Calculations on the reaction Ir(acac)(CO)2* → Ir(acac)(CO)* + CO* on Ir(211) precovered with 7.7 CO per nm² (1.82 nm² cell, acac: acetylacetonate) with RPBE//rev-vdW-DF2 (remark: an adsorbed state may be short-lived; it may split as it lands; the reactant is unbound in this method, so this means little) yield an activation barrier relative to the adsorbed reactant of 0.16 eV.
Calculations on the loss of one Cl atom from adsorbed RhCl(CO)2 to the Rh(100) surface, leaving Rh(CO)2* and Cl* with r2SCAN+rVV10//rev-vdW-DF2 (remark: the same calculation in rev-vdW-DF2 missed its lab check; it probably has a faster way to split) yield an activation barrier relative to the adsorbed reactant of 0.06 eV and a saddle-point energy with respect to the gaseous reactant of -4.50 eV.